Computed values

The (111) face of Li2AgSn intermetallic [F-43m] (Li-terminated, with Sn beneath and, on the other side, Li-terminated, with Ag beneath) was studied in r2SCAN meta-GGA, where its mean surface energy equals 0.62 J/m² and its mean tensile surface stress averaged over directions equals -0.2 N/m. Within r2SCAN meta-GGA, the (001) surface of SrMgB2O5 [P21/c] (ending in O over Sr, from the bulk band edges) is found to have an electron affinity of 0.7 eV.